When NaSc3Sb2O8 (P-3m1) is calculated with HSE06, the calculated E_g^dir is 3.87 eV.